Computed values

crystal, system, theory, remark, oxygen-17 quadrupolar coupling C_Q [MHz]
amorphous Ga-Zn oxide (Ga:Zn = 5:1), "O atom (bonded to 3 Ga; 3.73 Å from the defect) at interstitial H (charge -1; as H on metal; nearest metals Ga at 1.6 Å, Ga at 2.3 Å, Ga at 2.6 Å, Ga at 3.0 Å and Ga at 3.2 Å)", HSE06 on r2SCAN geometries, such values missed their lab check; a learned potential made the glass; usually not the lowest form at this charge, 4.07
am-Ga2O3, "O atom (bonded to 3 Ga; 3.69 Å from the defect) at an O vacancy holding two H (charge 0; as two H on metals; the missing O was bonded to 3 Ga; nearest metals Ga at 1.6 Å, Ga at 2.0 Å, Ga at 2.1 Å, Ga at 3.0 Å and Ga at 3.6 Å)", LAK on r2SCAN geometries, such values missed their lab check; a learned potential made the glass, 3.64